A surface Al atom (bonded to 5 O, and to I of the adsorbate; 2.0 Å below the adsorbate-free surface's top heavy atom) beside intact adsorbed HfI4 on amorphous Al2O3 with 7.2 OH groups/nm² (surface concentration Γ = 0.90 nm⁻²) was studied in r2SCAN ΔSCF on r2SCAN+rVV10 geometries (remark: its lab check passed, but had no case like this; one small patch, and a learned potential made the glass; the surface is metastable, as it has a lower form; a bond of the surface opens), where its Al 2p3/2 binding energy shift relative to the substrate peak equals 0.39 eV, its Al 2p3/2 XPS shift due to initial-state effects, measured from the substrate's own peak equals 0.67 eV and its core-hole screening contribution to the Al 2p3/2 BE shift relative to the substrate signal equals -0.28 eV.